DFT results

1. TiP-type HfP, r2SCAN structure: r2SCAN + SOC + Boltzmann transport with a constant mean free path (remark: the same calculation in r2SCAN missed its lab check) weak-field ordinary Hall coefficient at 295 K with the magnetic field along the a axis -17.5 ×10⁻¹⁰ m³/C, 295 K low-field ordinary Hall coefficient (B along c, electrons negative, holes positive) -7.16 ×10⁻¹⁰ m³/C, ordinary Hall coefficient R0 in the weak-field limit at 295 K, averaged over directions (negative for electron-like carriers) -14.0 ×10⁻¹⁰ m³/C
2. clean Al(111) surface, N atom (bonded to 2 C and Hf, and to Al of the surface; one of 2 alike) of intact adsorbed Hf(NMe2)4, coverage 0.91 per nm²: PBEsol ΔSCF on r2SCAN+rVV10 geometries (remark: its lab check passed, but had no case like this) EB(N 1s) (EF = 0, calibrated to one experimental line) 398.89 eV
3. wurtzite GaN [P63mc], Co on Ga's site, charge -1, spin 3/2, about C3v symmetry, nucleus: Co with 4 N at 2.02 to 2.03 Å, part of the defect and with the most spin: r2SCAN on HSE06 geometries (remark: not checked against measurements) ⁵⁹Co nuclear quadrupole coupling constant -3.86 MHz
4. clean, distorted cubic TaN(100) surface, C atom (bonded to 3 H and Al, and to Ta of the surface; one of 2 alike) of intact adsorbed AlMe3, coverage 0.65 per nm²: RPBE ΔSCF on r2SCAN+rVV10 geometries (remark: not checked against measurements; the thin slab distorts; the surface is metastable, as it has a lower form; the slab is probably too thin, so it may be 0.4 eV off) shift in C 1s binding energy from that of C bonded to 3 H and Al in gaseous trimethylaluminum (TMA), after adding the surface's pre-adsorption work function -1.59 eV
5. low quartz (SiO2), boron-fluorine pair (B_Si–F_i), charge -1, spin 1/2, about C1 symmetry, nucleus: B with 3 O at 1.36 to 1.37 Å, part of the defect, 3.24 Å from the atom with the most spin: DFT-HSE06 ¹¹B quadrupolar coupling constant CQ 3.33 MHz, quadrupolar asymmetry parameter ηQ 0.07, Voronoi atomic spin population ρ 0.000 electrons
6. the gas-phase dissociation Ti(SH)2 → Ti(SH) + SH: B2GP-PLYP-D3(BJ)//ωB97X-D3(BJ) (remark: not checked against measurements) bond dissociation energy (BDE) at 0 K 3.77 eV
7. non-crystalline In–Ga–Zn oxide with [In]:[Ga]:[Zn] = 2:2:1, O atom (neighbours Ga at 1.89 Å (which has 4 O), In at 2.12 Å (6 O), In at 2.31 Å (5 O)), defect-free, quenched sample 1: DFT-r2SCAN (remark: not checked against measurements; a learned potential made the glass) O 1s binding energy shift in the initial-state approximation, relative to the O mean in the pristine film 0.52 eV
8. hydroxylated α-Al2O3(0001) (15.3 bridging OH/nm²), ordered monolayer of the aminosilane C6H17NSi (O-H* + R-SiMe2(NMe2) → O-SiMe2R* + HNMe2, R = ethyl), 2.56 molecules per nm², 2 per cell: BEEF-vdW on rev-vdW-DF2 geometries (remark: this kind of calculation missed its lab check; such changes were mostly too negative) vacuum level shift ΔE_vac on coating, excluding band bending 0.36 eV
9. antipolar orthorhombic (Pbca) ZrO2 with Sc on 6.25% of the cation sites and compensating vacancies on 1.56% of the O sites, clamped to the polar phase's (111) plane at -1% biaxial strain, in its own lowest orientation, one quasi-random Zr30Sc2O63 cell: r2SCAN+rVV10 average Bader charge of Sc 2.11 e, average Bader charge of Zr 2.69 e, average Bader charge of O -1.35 e
10. Al(acac)* → Al* + acac* on the Ni(111) surface, acac: acetylacetonate: harmonic transition-state theory on optB88-vdW//rev-vdW-DF2 (remark: the same calculation in rev-vdW-DF2 missed its lab check on barriers) log10 k_fwd (s⁻¹) at 200 °C -7.4, log10 k_fwd (s⁻¹) at 300 °C -4.1, log10 k_fwd (s⁻¹) at 400 °C -1.8, common logarithm of the rate constant of the back reaction in s⁻¹ per site, at 300 °C and unit coverages 11.2
11. bare Cu(111), surface Cu atom (bonded to 9 Cu, and to N of the adsorbate; 0.1 Å above the adsorbate-free surface's top heavy atom; one of 2 alike) beside intact adsorbed ethylenediamine, coverage 1.14 per nm²: r2SCAN on r2SCAN+rVV10 geometries Q_Bader of Cu (ground state) 0.15 e, final-state Bader charge of Cu, including the core-hole charge 0.65 e
12. bare Mo(110), reaction Hf(NMe2)4 → C8H23HfN4* + H* (by C-H scission; Hf(NMe2)4 = tetrakis(dimethylamido)hafnium) at a full inhibitor layer of 3-hexyne (bound by hexyne → C6H9* + ½ H2; 3.3 per nm²), less one molecule per cell,, 1.54 nm² cell, gas at 10 Pa: transition-state theory on optB88-vdW//r2SCAN+rVV10 (remark: not checked against measurements; with estimated vibrations) Arrhenius activation energy for reaction from the adsorbed state (250 °C) 0.62 eV, common logarithm of the forward reaction rate coefficient (per second, from the adsorbed state) at 250 °C 3.2, log10 of the back-reaction rate constant in s⁻¹ at 250 °C 4.2, log10 of the reaction probability at 250 °C -7.1